orthorhombic Cu2Ba3O5 (114) [Immm], Cu termination above BaO, from the bulk band edges
functional: DFT-r2SCAN
electron affinity (EA): 3.0 eV

R-Nb2O5 [C2/m], Mo on Nb's site
functional: DFT-HSE06
E_ZPL (hole capture, initial charge 0): 2.65 eV
lattice reorganization energy λ (h⁺ capture, initial q = 0): 1.12 eV
avg. phonon energy (h⁺ capture at q = 0): 89 meV
lower limit of the Huang-Rhys parameter for hole capture at q = 0: 12.5
classical barrier height E_b for nonradiative h⁺ capture at q = 0: 0.53 eV
PL band maximum ħω_max for radiative capture of a VBM hole in charge state 0: 1.54 eV

Ca3PtZn3 [C2/m], (001) surface, ending in Zn over CaPt
functional: DFT-r2SCAN
perpendicular relaxation of the outermost zinc atoms away from the slab's central plane: -0.20 Å

Bi2NiTiO6 [R3], (11-20) surface, ending in O over half a plane of O and O and, on the other side, ending in half a plane of O over O
functional: r2SCAN+U
averaged surface energy E_surf: 0.89 J/m2
bulk CBM minus lowest unoccupied surface-state energy: 0.55 eV
isotropic part of the mean tensile surface stress: 0.3 N/m

tetragonal Au2V3 (001) [I4/mmm], Au termination above V
functional: DFT-r2SCAN
surface energy σ: 1.2 J/m2

WTe1.933S0.067 [P63/mmc], random alloy
functional: r2SCAN+rVV10
E_mix: 4.2 meV per atom
interaction parameter Ω: 0.197 eV per shared site
density: 9.39 g/cm^3
volume in excess of the Vegard's law prediction: 0.3 %

diamond-cubic Ge, As_Ge-Bi_Ge
functional: DFT-r2SCAN
binding energy E_b (positive means attraction) for (As_Ge–Bi_Ge)•• formed from As_Ge• + Bi_Ge•: -0.31 eV

triclinic V3MgY4O12 (001) [P-1], 0.5 O (out of 2 O) termination above Y2O2, 2 O and 2 V, from the bulk band edges
functional: r2SCAN+U
IP: 4.1 eV

Al0.031B0.969As [F-43m], chemically disordered alloy
functional: DFT-HSE06
computed energy gap: 1.8 eV

tetragonal Mg2B24C (100) [P-4n2], 2 B termination above 2 B and B, from the bulk band edges
functional: DFT-HSE06
electron affinity (EA): 2.7 eV

Sc2GeSe4 [Fd-3m], Mg on Sc's site
functional: DFT-HSE06
acceptor ionization energy (0/-1): 0.01 eV
(0/-1) level's depth below the conduction band minimum: 1.23 eV

Nb4B3C2 [Cmcm], (110) surface, ending in Nb over Nb and C
functional: DFT-r2SCAN
WF: 4.0 eV

orthorhombic ordered Sr0.5Ca0.5TiO3 (210) [Pmc21], O termination above O, O and SrCaTi2
functional: DFT-r2SCAN
perpendicular relaxation of the outermost oxygen atoms away from the slab's central plane: 0.33 Å

rhombohedral TaLi7O6 [R3]
functional: DFT-r2SCAN
E_form: -2.4 eV atom⁻¹

orthorhombic NiNbAs (001) [Pnma], Nb termination above As
functional: DFT-r2SCAN
surface energy σ: 1.8 J/m2

monoclinic TaLi5O5 [C2/m], V_O, 4i site at (0.16, 0, 0.82)
functional: r2SCAN with HSE06 band edges
E_ZPL (hole capture, initial charge +1): 3.75 eV
lattice reorganization energy λ (h⁺ capture, initial q = +1): 1.28 eV
avg. phonon energy (h⁺ capture at q = +1): 66 meV
lower limit of the Huang-Rhys parameter for hole capture at q = +1: 19.6
classical barrier height E_b for nonradiative h⁺ capture at q = +1: 1.18 eV
PL band maximum ħω_max for radiative capture of a VBM hole in charge state +1: 2.47 eV

tellurite (TeO2), Cu_i
functional: r2SCAN+rVV10 with HSE06 band edges
remark: further charges may be stable
(+2/+1) level relative to the valence band maximum: 1.33 eV
(+2/+1) level's depth below the conduction band minimum: 1.97 eV
(+1/-1) level relative to the valence band maximum: 2.76 eV
(+1/-1) level's depth below the conduction band minimum: 0.54 eV

zincblende ZnTe (110), ZnTe termination above ZnTe, from the bulk band edges
functional: r2SCAN+rVV10
electron affinity (EA): 3.5 eV
measured: ZnTe (F-43m): electron affinity = 3.5 eV (300 K)

Cu2AlBSe4 [I-4], interstitial H
functional: r2SCAN with HSE06 band edges
(+1/-1) level relative to the valence band maximum: 0.62 eV
(+1/-1) level's depth below the conduction band minimum: 2.02 eV

monoclinic PSe (100) [P21/c], Se termination above 2 P, from the bulk band edges
functional: DFT-HSE06
IP: 6.2 eV

Cu2WO4 [P-1], Cl on O's site, site 2i at 0.49 0.45 0.66, in the growth that favours it most
functional: r2SCAN with HSE06 band edges
defect formation energy at the valence band maximum (q = +1): 0.87 eV
defect formation energy at the valence band maximum (q = 0): 2.13 eV
defect formation energy at the valence band maximum (q = -1): 4.00 eV

CaAl2Si2-type BaMg2As2 [P-3m1], Mg on Ba's site, in the growth that favours it most
functional: r2SCAN+rVV10 with HSE06 band edges
defect formation energy at the valence band maximum (q = +2): 1.06 eV
defect formation energy at the valence band maximum (q = 0): 0.77 eV

triclinic W3V5O20 [P1], V/W site exchange, charge: 0
functional: r2SCAN+U
formation energy of a close antisite pair: -0.08 eV

monoclinic SiS2 [P21/c], V_S, crystallographic site 4e, x/a = 0.25, y/b = 0.14, z/c = 0.49
functional: r2SCAN+rVV10 with HSE06 band edges
number of unpaired electrons (q = +2): 0.00
number of unpaired electrons (q = 0): 0.00
number of unpaired electrons (q = -1): 1